crystal, system, theory, remark, result
"freestanding HfO2 membrane with (101) faces and 5 cation layers, derived from the tetragonal P42/nmc polymorph", "1 oxygen per 45 Å² of each face exchanged for 2 chlorine apiece, indices for lattice parameters 3.6, 3.6 and 5.2 Å", r²SCAN+rVV10, not checked against measurements, mean bond length of Cl bound to 1 cation (at the surface) 2.39 Å; mean Bader charge of Cl bound to 1 cation (at the surface) -0.64 e; mean bond length of Cl bound to 3 cations (at the surface) 2.77 Å; mean Bader charge of Cl bound to 3 cations (at the surface) -0.69 e; mean bond length of O bound to 3 cations (at the surface) 2.14 Å; mean Bader charge of O bound to 3 cations (at the surface) -1.33 e
"free-standing Hf0.5Zr0.5O2 slab (parent phase: monoclinic P21/c, orientation: (-101), cation layers: 8)", "alternating Hf/Zr layers, coverage of 3 HCl per 35 Å² surface cell on each side", r²SCAN+rVV10, not checked against measurements, mean bond length of Cl bound to 1 cation (at the surface) 2.51 Å; mean Bader charge of Cl bound to 1 cation (at the surface) -0.65 e; mean bond length of Cl bound to 2 cations (at the surface) 2.56 Å; mean Bader charge of Cl bound to 2 cations (at the surface) -0.66 e; mean bond length of O bound to 3 cations (at the surface) 2.07 Å; mean Bader charge of O bound to 3 cations (at the surface) -1.29 e
unsupported (011) nanosheet comprising 8 cationic layers of orthorhombic Pca21-ZrO2, "polar axis along c, 3 HCl adsorbed on each surface per 38 Å² cell", r²SCAN+rVV10, not checked against measurements; it may have no barrier to the lower form; only metastable, mean bond length of Cl bound to 1 cation (at the polarization's positive face) 2.55 Å; mean Bader charge of Cl bound to 1 cation (at the polarization's positive face) -0.65 e; mean bond length of ClH bound to 1 cation (at the polarization's positive face) 2.83 Å; mean Bader charge of ClH bound to 1 cation (at the polarization's positive face) -0.06 e; mean bond length of O bound to 3 cations (at the polarization's positive face) 2.10 Å; mean Bader charge of O bound to 3 cations (at the polarization's positive face) -1.30 e